PBE predicts that PtPdSi2(100) [Pmn2_1, No. 31] (3.5 Å thick film) (remark: doubtful: it includes the strain energy of another functional's geometry) has a surface energy of 1.16 J/m².
EAM (force field) gives AuAg(11-20) [R-3m, No. 166] (4.3 Å thick film) a surface energy of 1.16 J/m².
PBE gives Nb4AlTe8(001) [F-43m, No. 216] (16.9 Å thick film) a surface energy of 0.25 J/m².
SevenNet-l3i5 (machine-learned potential) gives TaNbCP(11-20) [P-6m2, No. 187] (8.1 Å thick film) (remark: doubtful: the cells may differ in a second way, such as a distortion that only some of them made, so their differences needn't come from the stated change) a surface energy of 0.65 J/m².
LAK gives Ru2GeSi(100) [P2_1, No. 4] (14.4 Å thick film) (remark: doubtful: it includes the strain energy of another functional's geometry) a surface energy of 1.69 J/m².
vdW-DF gives the (10-10) surface of CoNi2Si6 [P-3m1] (13.1 Å film) (remark: doubtful: it includes the strain energy of another functional's geometry) a surface energy of 1.30 J/m².
PBEsol gives half-Heusler ScPdSb(110) [F-43m, No. 216] (4.4 Å thick film) a surface energy of 1.31 J/m².
r2SCAN gives Y4AgHg2In(11-20) [R-3m, No. 166] (7.8 Å thick film) a surface energy of 0.99 J/m².
LAK predicts that a (110)-oriented surface of aluminum tantalate (AlTaO4) [I4_1md, No. 109] (6.9 Å thick film) (remark: doubtful: it includes the strain energy of another functional's geometry) has a surface energy of 1.35 J/m².
PBE gives SnGeSTe(11-20) [R3m, No. 160] (6.2 Å thick film) (remark: doubtful: it includes the strain energy of another functional's geometry) a surface energy of 0.31 J/m².
rigid-ion Morse (force field) gives a (100)-oriented surface of zirconia (ZrO2) [C2/m, No. 12] (19.0 Å thick film) a surface energy of 1.48 J/m². In experiments on ZrO2 (phase not stated), the mean surface energy is 0.6 J/m².
Buckingham (force field) gives a (010)-oriented surface of titanium dioxide (TiO2) [Pnma, No. 62] (7.5 Å thick film) a surface energy of 0.89 J/m². Measurements on TiO2 (rutile, P42/mnm) find a mean surface energy of 2.2 J/m² (calorimetry).
PBE gives LiAg2Ga(110) [Fm-3m, No. 225] (6.8 Å thick film) a surface energy of 0.75 J/m².
PBEsol gives TiTaRuCo(110) [P4mm, No. 99] (8.6 Å thick film) a surface energy of 2.36 J/m².
PBE predicts that fluorite-type nickel disilicide(110) (5.8 Å thick film) has a surface energy of 1.26 J/m².
LDA gives CoFe(100) [Cmmm, No. 65] (8.3 Å thick film) (remark: doubtful: it includes the strain energy of another functional's geometry) a surface energy of 3.17 J/m².
PBEsol predicts that the (10-10) surface of CdS [P63/mmc] (9.9 Å film) has a surface energy of 0.55 J/m².
EAM (force field) predicts that a (111)-oriented surface of awaruite (Ni3Fe) (8.2 Å thick film) has a surface energy of 1.66 J/m².
r2SCAN gives the (010) surface of TiSnO4 [Cmmm] (13.3 Å film) (remark: doubtful: it includes the strain energy of another functional's geometry) a surface energy of 0.96 J/m².
PBEsol gives Si2CGe(100) [Pmn2_1, No. 31] (3.4 Å thick film) (remark: doubtful: it includes the strain energy of another functional's geometry) a surface energy of 1.05 J/m².
PET-MAD-S 1.6 (machine-learned potential) gives the (111) surface of W [Pm-3n] (5.5 Å film) a surface energy of 3.85 J/m². When W (Im-3m) is measured, the mean surface energy is 2.8 J/m² (crystal-vapor).
PBEsol gives MgZn3S2Se2(11-20) [P3m1, No. 156] (9.8 Å thick film) a surface energy of 0.37 J/m².
SevenNet-l3i5 (machine-learned potential) gives a (10-10)-oriented surface of potassium hexafluororhodate(IV) (K2RhF6) [P-3m1, No. 164] (4.9 Å thick film) a surface energy of 0.22 J/m².
PBEsol predicts that the (001) surface of orthorhombic PtSi [Pnma] (11.8 Å film) has a surface energy of 1.71 J/m².
SevenNet-l3i5 (machine-learned potential) gives Na2LiRh3O6(010) [C2/m, No. 12] (9.4 Å thick film) a surface energy of 1.31 J/m².
LDA gives CuPt(110) [P4/mmm, No. 123] (5.9 Å thick film) (remark: doubtful: it includes the strain energy of another functional's geometry) a surface energy of 2.30 J/m².
PET-OMat-S (machine-learned potential) gives Al2Ru(110) [Fm-3m, No. 225] (4.1 Å thick film) a surface energy of 1.31 J/m².
PET-OMat-S (machine-learned potential) gives a (110)-oriented surface of silver gallium telluride (AgGaTe2) [I-42d, No. 122] (6.7 Å thick film) a surface energy of 0.21 J/m².
PET-OMat-S (machine-learned potential) gives HfMoN2(11-20) [P-6m2, No. 187] (7.5 Å thick film) a surface energy of 1.06 J/m².
PBEsol predicts that wurtzite aluminum arsenide(11-20) [P6_3mc, No. 186] (6.0 Å thick film) has a surface energy of 0.79 J/m².
r2SCAN+D3(BJ) predicts that Ga2AsCl(010) [Pmn2_1, No. 31] (8.4 Å thick film) (remark: doubtful: it includes the strain energy of another functional's geometry) has a surface energy of 0.77 J/m².
PBEsol predicts that TiPdSi2(010) [Pmc2_1, No. 26] (9.5 Å thick film) has a surface energy of 1.55 J/m².